DFT results

When AlCu2InO4(10-10) surface (P-3m1, trigonal) (d_slab = 8.0 Å) is calculated with LDA, the calculated smallest valence-to-conduction band gap at the same k-point is 0.909 eV.
We ran PBEsol on the (11-20) surface of InGaS3 (R3c) (12.7 Å film) and found that its E_vac − E_CBM is 5.20 eV.
When polar orthorhombic O2Zr(100) surface (d_slab = 13.1 Å) is calculated with PBEsol (remark: doubtful: the cells may differ in a second way, such as a distortion that only some of them made, so their differences needn't come from the stated change), the ionization energy is 7.29 eV.
We ran revTPSS on GeHfO8Zr2 (P-42m, tetragonal) (remark: doubtful: it includes the strain energy of another functional's geometry) and found that its E_mix (ref. HfZrO4 and GeZrO4, both Pban) is -36.58 meV/atom.
When CoAl3 (R-3m) is calculated with PET-OMat-S (machine-learned potential) (remark: without LO-TO splitting), the highest-frequency Γ mode without LO–TO splitting is 369 1/cm.
We ran MACE-MPA-0 (machine-learned potential) on CoNbNiSi2 (I-4m2, tetragonal) and found that its volume per atom is 12.7 A^3/atom.
We ran PBEsol+D3 on a freestanding sheet of GaInSe2 (Cm, monoclinic) (2-layer) (remark: doubtful) and found that its ionization energy is 5.22 eV.
When substitutional Sb on the Ge site (Sb_Ge) (site 2 of 2) in Ge2HfO8Zr (C2, monoclinic) (1 in every 4 substituted) is calculated with revTPSS (remark: doubtful: it includes the strain energy of another functional's geometry), the substitution energy is 2.24 eV.